Computed values

yttrium copper germanide YCuGe in P6₃/mmc by r2SCAN meta-GGA → formation energy -0.77 eV atom⁻¹
technetium ruthenium silicide Tc₂RuSi₂ in I4mm by r2SCAN meta-GGA → formation energy -0.41 eV atom⁻¹
Gd2SnO2Br4 in P-3m1 by r2SCAN meta-GGA → formation energy -2.33 eV atom⁻¹
strontium lanthanum titanium oxide SrLa₄Ti₄O₁₅ in P3c1 by r2SCAN meta-GGA → formation energy -3.61 eV atom⁻¹